Simulation summary

| crystal | symmetry | case | functional | remark | result |
|---|---|---|---|---|---|
| IGZO | P2/m | Crᵢ diffusion, with its cations ordered, path: the lowest for long-range travel along one line, charge +3 | r²SCAN | depends on the cell's size; a rival form or path lies close; not checked against measurements | pressure derivative of the migration barrier, dE_m/dP -1.5 Å3 |
| α-quartz silica | - | Agᵢ center, net spin 1 μB at charge 0 and 0 μB at charge -1, in a metastable form at charge -1 | HISS | one charge is never the lowest (negative U); such values missed their lab check | Franck–Condon relaxation energy in charge state 0 after a vertical transition from charge state -1 1.45 eV; S_HR in charge state 0, from the geometry of charge state -1 38; effective vibrational quantum ħΩ at charge 0 along the generalized coordinate Q between charge states 0 and -1 32 meV; Franck–Condon relaxation energy in charge state -1 after a vertical transition from charge state 0 1.52 eV; S_HR in charge state -1, from the geometry of charge state 0 35; effective vibrational quantum ħΩ at charge -1 along the generalized coordinate Q between charge states 0 and -1 36 meV |